Calculated properties

Crystal, Symmetry, Case, Method, Computed electronic band gap [eV], expt.
BaCa4Cd, P4/mmm, +1.5% isotropic strain within the (001) plane, AM05, 0.0, -
Cu2PtNiAl2, P4mm, -, hybrid DFT (HSE06), 0.0, -
CsAcSe2, P63/mmc, +1.6% isotropic strain within the (11-20) plane, PBE0, 4.0, -
CsRb3Ni2O4, Amm2, -, r²SCAN+rVV10, 1.8, -
Sc2S2O6ClF, Pm, -, r²SCAN+D3(BJ), 4.0, -
Hf2WAu, P4/mmm, -, DFT (r2SCAN), 0.0, -
CsRbIn2Br6, Cm, -, hybrid DFT (HSE06), 3.6, -
Pb5C4Ge, I-4m2, +1% isotropic strain within the (001) plane, OFR2, 0.0, -
Ag2ScInBr6, R3, -, HSEsol+SOC, 3.1, -
InGaSTe2, Cc, -0.5% isotropic strain within the (001) plane, PBEsol+D3(BJ), 1.2, -
ordered In0.4Al0.6N, R3m, +1% isotropic strain within the (0001) plane, hybrid DFT (HSE06), 2.1, -
RhPdCuAl, F-43m, at 3 GPa, DFT-PBEsol, 0.0, -
AgGa2AsTe2, I-4m2, -, PBE0+SOC, 1.1, -
half-Heusler lithium zinc arsenide, F-43m, uniaxial [110] strain of +2%, M11, 5.5, unstrained LiZnAs (F-43m): band gap 1.51 eV
beryllium difluoride (BeF2), I-42d, -, LAK, 8.6, -
Ti2NiAg, P4/mmm, -, DFT (r2SCAN), 0.0, -
ordered In0.25Al0.75P0.75As0.25, P3m1, -, DD-RSH-CAM, 2.2, -
CdZn4S3Te2, R3m, "+1.5% biaxial strain in the (11-20) plane, other dimensions held", DFT (r2SCAN), 0.7, -
SrBaAgBi, F-43m, -, hybrid DFT (HSE06), 0.3, -
Cs2LiAlCl6, Fm-3m, at a pressure of 1.5 GPa, WC, 3.8, -
Sr3MgIn2, P4/mmm, -, DFT (r2SCAN), 0.0, -
In4GaN2Sb3, R3m, -, hybrid DFT (HSE06), 0.0, -
Rb4H4TeSSe2, Cm, -, hybrid DFT (HSE06), 3.6, -
TlHIBr, Ima2, -, hybrid DFT (HSE06), 2.7, -